## W2MoS6 (P3m1), -3% biaxial strain in the (0001) plane
r²SCAN+D3(BJ) results
strain energy: 32.55 meV/atom
mean in-plane stress (negative in compression): -10.14 GPa

## CdI2-type HfSe₂, -4.5% biaxial strain in the (0001) plane
optB86b-vdW results
strain energy: 45.89 meV/atom
mean in-plane stress (negative in compression): -6.663 GPa

## monoclinic Al1 As6 In5 (Cm), +3% uniaxial strain along [100], other dimensions held
PET-OMat-S (machine-learned potential) results
strain energy: 7.568 meV/atom
axial stress under uniaxial loading (tensile positive): 2.728 GPa

## cubic Ag1 Te3 (Im-3m), +0.75% uniaxial strain along [111]
GGA-PBE results
strain energy: 0.210 meV/atom
axial stress under uniaxial loading (tensile positive): 0.291 GPa

## monoclinic Al1 O7 Sc1 Si2 (C2), -1.5% biaxial strain in the (100) plane
rigid-ion Morse (force field) results
strain energy: 4.090 meV/atom
mean in-plane stress (negative in compression): -3.974 GPa

## Ru5Si3 (Pbam), +2.4% uniaxial strain along [001], other dimensions held
LDA results
strain energy: 10.37 meV/atom
axial stress under uniaxial loading (tensile positive): 10.73 GPa

## monoclinic Hf1 O5 W1 (Pm), +1% biaxial strain in the (100) plane
GGA-PBE results
strain energy: 1.606 meV/atom
mean in-plane stress (negative in compression): 2.067 GPa

## Pb4SSe3 (P4/mmm), -3% uniaxial strain along [001]
GGA-PBE results
remark: doubtful
strain energy: 11.32 meV/atom

## Sc3Al2N5 (R-3m), -3% biaxial strain in the (0001) plane
PET-OMat-S (machine-learned potential) results
strain energy: 32.09 meV/atom
mean in-plane stress (negative in compression): -17.41 GPa

## orthorhombic Ag2 Li3 Mg3 (Amm2), +2% biaxial strain in the (001) plane
PET-OMat-S (machine-learned potential) results
strain energy: 2.220 meV/atom
mean in-plane stress (negative in compression): 1.017 GPa

## monoclinic Cu2 Mg1 O4 Ti1 (C2/m), +1% biaxial strain in the (100) plane
PET-MAD-S 1.6 (machine-learned potential) results
strain energy: 1.585 meV/atom
mean in-plane stress (negative in compression): 2.222 GPa

## monoclinic O3 Si1 Zn1 (C2/m), +2% uniaxial strain along [010]
MACE-MPA-0 (machine-learned potential) results
strain energy: 3.158 meV/atom
axial stress under uniaxial loading (tensile positive): 4.980 GPa

## CdSnO3 (R32), +0.8% biaxial strain in the (11-20) plane
GGA-PBEsol results
strain energy: 0.883 meV/atom
mean in-plane stress (negative in compression): 1.505 GPa

## HfTiV2O8 (Cmm2), +2% biaxial strain in the (010) plane, other dimensions held
PET-OMat-S (machine-learned potential) results
strain energy: 14.93 meV/atom
mean in-plane stress (negative in compression): 10.38 GPa

## B20 MnSi, -0.8% uniaxial strain along [111]
PET-OMat-S (machine-learned potential) results
strain energy: 0.721 meV/atom
axial stress under uniaxial loading (tensile positive): -2.495 GPa

## tetragonal Pb4 Se5 Sn1 (I4/mmm), +1% biaxial strain in the (001) plane
RPBE results
strain energy: 2.120 meV/atom
mean in-plane stress (negative in compression): 1.053 GPa